Calculated properties

With WC, we obtain for RbLaMn4As4 (#12) (+6.75% shear strain between [010] and [001]) a magnetization M of 0.0 μ_B/atom.

Calculations on CaNi7Cd2In4 (#72) with PBE yield a magnetization M of 0.0 μ_B/atom.